When Hf2S2SeTe (space group P3m1) is calculated with rev-vdW-DF2, the volume is 24.5 Å3/atom.